Computed values

Formula	Space group	Functional	Interband ε2 at 0.5 eV	Interband ε2 at 0.75 eV	Interband ε2 at 1 eV	Interband ε2 at 1.25 eV	Interband ε2 at 1.5 eV	Interband ε2 at 2 eV
Cu4MgSc5	P4/mmm, #123	r2SCAN	66	35	20	14	13	9.5
As7Ca4Ir8	P21/m, #11	r2SCAN	47	29	22	17	17	17